Simulation summary

β-CuI (P-3m1, #164), sheet, 2L by SCAN → ionization energy 4.95 eV [measured: CuI (F-43m): ionisation energy 6 eV (photoemission threshold)]
tetragonal Pd2VZn (P4/mmm, #123), (110) facet, 7.7-Å-thick slab by DFT-r2SCAN → N(E) within ~0.2 eV of EF 0.620 states/eV per atom, spin polarization near EF 26.31 %, largest local magnetic moment (spin contribution) 2.318 Bohr magnetons
Mg3Ir2RhIn3 (P-62m) by r²SCAN+SOC → E_f -0.35 eV/atom
monoclinic Ba4BrC4Cl (C2, #5) by vdW-DF-cx → E_f -0.93 eV/atom
Sc3Cu7Zn2 (R-3m) by DFT (LDA) → N(E) within ~0.4 eV of EF 0.698 states/eV per atom
orthorhombic Mg2SSe4Zn3 (Imm2, #44), (100) facet, 8.0-Å-thick slab by DFT (LDA) → ionization energy 6.12 eV
Co2Cu2Al3 (Cm), neutral Co-on-Al antisite (next to 2 Al, 5 Co and 3 Cu), 35-atom cell by DFT-r2SCAN → average nearest-neighbor outward relaxation at the defect site -0.031 Å, displacement d_max of the most displaced host atom 0.139 Å
Sn6GaBi (P4/mmm) by DFT (LDA) (remark: doubtful: it includes the strain energy of another functional's geometry) → E_f 0.07 eV/atom
hexagonal N6NbTa2V3 (P-6, #174), neutral missing tantalum atom (site 2 of 2), 36-site supercell by DFT-PBEsol → N(E) within ~0.4 eV of EF 0.277 states/eV per atom
tetragonal Ru2Ta (I4_1/amd, #141) by DFT-PBEsol → E_f -0.23 eV/atom
tetragonal AgGa2LiS4 (I-4, #82), gold-on-silver substitution, substitution level 1/4 by vdW-DF-C09 (remark: doubtful: it includes the strain energy of another functional's geometry) → energy of substitution 0.69 eV
cubic Ca12O4SiSn3 (Im-3m, #229) by PBE0 → calculated band gap 1.00 eV
Sc5Au4In (P4/mmm), (101) surface, 13.2 Å film by DFT-r2SCAN → N(E) within ~0.2 eV of EF 0.636 states/eV per atom
hexagonal In6LaY (P-6m2, #187), neutral missing indium atom (site 1 of 2), 24-site supercell by DFT-PBEsol → N(E) within ~0.4 eV of EF 0.473 states/eV per atom
tetragonal BCr2 (I4/mcm, #140), (101) facet, 6.5-Å-thick slab by DFT-PBEsol → N(E) within ~0.2 eV of EF 0.976 states/eV per atom
tetragonal CoGe3Ti4 (I4/mcm, #140), (101) facet, 8.8-Å-thick slab by SevenNet-0 (machine-learned potential) → specific surface energy 1.65 J m⁻²
orthorhombic Ni3Si4Ti (Pmc2_1, #26), neutral missing silicon atom (site 4 of 4), vs. pure elements, 32 atoms/cell by MACE-MPA-0 (machine-learned potential) → ΔEf 1.81 eV
tetragonal Ag8Rh (I4/mmm, #139), (001) facet, 8.1-Å-thick slab by DFT-r2SCAN → mean nearest-neighbour distance 2.801 Å, slab thickness between the outermost nuclei 6.164 Å, separation of the closest pair of atoms 2.779 Å
monoclinic Ga5In2Sb7 (Cm, #8), tellurium-on-antimony substitution (site 1 of 7), doped with 14.3% tellurium by DFT (LDA) → calculated energy separation between the highest filled and lowest empty states 0.000 eV
PdCoGe (P-62m), neutral Ge vacancy (next to 3 Co, 2 Ge and 6 Pd), 27-atom cell by PBEsol+DMFT (remark: not the ground state) → long-time d-shell moment in the paramagnet (maximum over sites) 1.221 Bohr magnetons, maximum instantaneous local moment of a d shell 1.696 Bohr magnetons
hexagonal Cu4Ga2ScZr (P-6m2, #187), (11-20) facet, 8.3-Å-thick slab by DFT-HSE06 → calculated band gap 0.00 eV
cubic antiperovskite Ba3OSn, sulfur-on-oxygen substitution, substitution level 1/8 by MACE-MPA-0 (machine-learned potential) → energy of substitution 2.55 eV
MgHOF (Pnma), N substituting for O, 1 in 8 by DFT-PBEsol → calculated energy separation between the highest filled and lowest empty states 0.433 eV
CuPd6AuSn4 (P-3m1), (10-10) surface, 11.7 Å film by rev-vdW-DF2 → N(E) within ~0.2 eV of EF 0.433 states/eV per atom